First-principles data

- monoclinic Fe2PtRe (#12): HSE06 (remark: not the ground state; doubtful: it includes the strain energy of another functional's geometry) energy of mixing from ReFe and PtFe in the Pmma structure 68.69 meV/atom